DFT (LDA) predicts that the (100) surface of MgTiZn (P4/nmm) (7.9 Å film) (remark: doubtful: it includes the strain energy of another functional's geometry) has a surface formation energy of 1.51 J/m2.